DFT results

Task: estimate the r2SCAN (VASP, relaxed) result for Se replacing Si in atomic plane 3 of the interface between amorphous Ti$_{0.50}$Si$_{0.50}$ and Si (site 8, coordinated to 1 Ti and 4 Si, wide sample 1).
Answer: energy of segregation from the bulk -1.35 eV, ΔSBH for electrons -0.136 eV and added volume ΔV from the dopant -0.800 Å3